With LDA, we obtain for MgZnO2 (C2/c) an energy difference ΔE with respect to the C2/m ordered configuration of -0.051 meV/atom.